magnesium germanium phosphide (I-42d), Au-for-Mg substitution (AuMg), 1-in-10 replacement
functional: mBEEF
remark: doubtful: it includes the strain energy of another functional's geometry
substitution energy: 1.9 eV